Al2MnFe (P4/mmm), neutral Al on the Mn site (Al_Mn), 32-atom supercell, elemental reference states | DFT (PBEsol) (remark: doubtful: the cells may be in different spin or electronic states, so their differences needn't come from the stated change) | formation energy 0.5 eV
ordered In0.25Ga0.75P0.5As0.5 (Pmm2), neutral interstitial H atom (H_i), 32-atom supercell, elemental reference states | AM05 (remark: doubtful: it includes the strain energy of another functional's geometry) | formation energy 1.7 eV
GaF3 (Cmcm), neutral F vacancy defect (v_F) (site 4 of 4), supercell of 24 atoms, under gallium-rich conditions | DFT (PBEsol) | formation energy 1.9 eV
ordered TaWS0.5Se3.5 (P3m1), neutral Ta vacancy defect (v_Ta) (site 1 of 2), 48-atom supercell, elemental reference states | SevenNet-0 (machine-learned potential) (remark: doubtful: it includes the strain energy of another functional's geometry) | formation energy 2.5 eV
TiWSiGe3 (C2), neutral Ge vacancy defect (v_Ge) (next to 7 Ge, 2 Si, 2 Ti and 3 W), 36-atom supercell, elemental reference states | r2SCAN meta-GGA | formation energy 0.6 eV
RhRuBaP2 (I-4m2), neutral P vacancy defect (v_P), 25-atom supercell, elemental reference states | HSE06 hybrid DFT (remark: doubtful: it includes the strain energy of another functional's geometry) | formation energy 3.5 eV
TaSrNO2 (I4cm), neutral N vacancy defect (v_N), 40-atom supercell, elemental reference states | r2SCAN meta-GGA | formation energy 3.7 eV
Hf4NO (P-1), neutral interstitial B atom (B_i), 36-atom supercell, elemental reference states | MACE-MPA-0 (machine-learned potential) | formation energy -0.7 eV
InNi2PdSb (P3m1), neutral In vacancy defect (v_In), 30-atom supercell, elemental reference states | r2SCAN meta-GGA | formation energy 2.8 eV
hexagonal perovskite Ru2LaBa3O9, neutral interstitial Ag atom (Ag_i), 30-atom supercell, elemental reference states | DFT (PBEsol) | formation energy 2.7 eV
Al3Co2 (I4/mmm), neutral Al vacancy defect (v_Al) (next to 9 Al and 5 Co), supercell of 25 atoms, under aluminum-rich conditions | DFT-LDA (remark: doubtful: it includes the strain energy of another functional's geometry) | formation energy 2.0 eV
AgScNa2F6 (R3), neutral F self-interstitial (F_i), 30-atom supercell, elemental reference states | r2SCAN+D3(BJ)-ATM (remark: doubtful: it includes the strain energy of another functional's geometry) | formation energy -1.1 eV
Sn2Au9Ca3 (C2/m), neutral Au on the Sn site (Au_Sn), 28-atom supercell, elemental reference states | PET-OMat-S (machine-learned potential) | formation energy 0.3 eV
CrTi4CN4 (R3m), neutral C vacancy defect (v_C), 40-atom supercell, elemental reference states | r2SCAN+rVV10 (remark: doubtful: it includes the strain energy of another functional's geometry) | formation energy 1.8 eV
Ni3Co3Mn2 (P4mm), neutral interstitial N atom (N_i), 32-atom supercell, elemental reference states | r2SCAN meta-GGA | formation energy 0.1 eV
ordered Mg0.4Cd0.4Hg0.2Te (C2), neutral Te vacancy defect (v_Te) (next to 2 Cd and 2 Mg), 30-atom supercell, elemental reference states | r2SCAN+SOC (remark: doubtful: it includes the strain energy of another functional's geometry) | formation energy 3.1 eV